First-principles data

Compound, Case, Method, Mean Ga bond length inside a domain [Å], ⟨d(Ga)⟩ at the DW [Å], "avg. Ga bond length, DW migration TS [Å]"
180° DW on (21-30) in wurtzite-type GaN, "IDB* inversion domain boundary, kinks every 2½ unit cells, wall step by motion of these kinks, biaxial strain of -3% normal to the c axis", r2SCAN+rVV10, 1.915, 1.906, 1.902